Simulation summary

Sr2FeOsO6 [Fm-3m] was studied in PBE, where its spin polarisation near the Fermi level equals 41.56 % and its largest atomic spin magnetic moment equals 3.648 Bohr magnetons.

Within PBE, cubic H6 Li1 Pb1 Ti1 [F-43m, No. 216] ((001) in-plane biaxial strain of -1%) is found to have an atomic volume of 11.5 Å³/atom.

Al5InN6 [P31m] (+3% biaxial strain in the (0001) plane, other dimensions held) was studied in PBE, where its mean nearest-neighbour distance equals 1.955 Å, its minimum distance from Al to its nearest neighbors equals 1.918 Å and its distance from aluminum to the furthest atom in its first coordination sphere equals 1.996 Å.

Pb2SSe [P4/mmm] (+3% uniaxial strain along [001], other dimensions held) was studied in PBEsol (remark: without LO-TO splitting), where its ω_max(Γ) equals 89 cm-1.

Within SevenNet-0 (machine-learned potential), CuZnO2 [F-43m] is found to have a bulk modulus of 128 GPa.

Within PET-MAD-S 1.6 (machine-learned potential), a two-dimensional crystal of Cu1 O2 Sn1 (+2% uniaxial strain along the shortest lattice vector) is found to have an energy relative to the unstrained structure of 2.684 meV/atom and a uniaxial stress (tension positive) of 1.166 N/m.

rhombohedral BaTiO3 [R3m] (-1.5% uniaxial strain along [0001]) was studied in rigid-ion Morse (force field) (remark: doubtful), where its energy relative to the unstrained structure equals 2.826 meV/atom and its applied uniaxial stress (σ > 0 for tension) equals -4.726 GPa.

hexagonal tantalum digermanide [P6₂22, No. 180] was studied in r²SCAN, where its density of states within about 0.2 eV of the Fermi energy equals 0.341 states/eV per atom.

Within r²SCAN, B2 WMo [Pm-3m] is found to have a density of states within about 0.2 eV of the Fermi energy of 0.469 states/eV per atom.

Within BLYP, orthorhombic Cu3 Pd3 Si2 [Pmmm, No. 47] is found to have an E_form of -0.13 eV atom⁻¹.

Within PBE, TaMo2C3 [P-6m2] (+1.6% uniaxial strain along [0001]) is found to have a density of states within about 0.4 eV of the Fermi energy of 0.406 states/eV per atom, an energy relative to the unstrained structure of 6.119 meV/atom and an applied uniaxial stress (σ > 0 for tension) of 11.31 GPa.

rhombohedral Bi1 Na2 Nb1 O6 [R-3, No. 148] was studied in MACE-MPA-0 (machine-learned potential), where its lowest zone-center optical phonon frequency (negative if imaginary) equals -27.80 cm-1.

Within PBEsol, monoclinic Cu5 Na3 O4 [Cm, No. 8] is found to have an atomic volume of 13.7 Å³/atom.

A two-dimensional crystal of Cu1 I2 O2 Sr2 (in-plane strain: +0.5%, biaxial) was studied in PBE, where its mean nearest-neighbour distance equals 2.593 Å, its thickness t measured between outermost atomic centres equals 6.857 Å, its minimum distance from I to its nearest neighbors equals 3.379 Å and its distance from iodine to the furthest atom in its first coordination sphere equals 3.429 Å.

tetragonal Al2 La3 O9 Ti1 [P4/mmm, No. 123] was studied in MACE-MPA-0 (machine-learned potential), where its lowest zone-center optical phonon frequency (negative if imaginary) equals 62.19 cm-1.

Within vdW-DF-cx, tetragonal B2 Si1 V5 [I4/mcm, No. 140] (+3% uniaxial strain parallel to [110]) is found to have a density of states within about 0.4 eV of the Fermi energy of 0.488 states/eV per atom.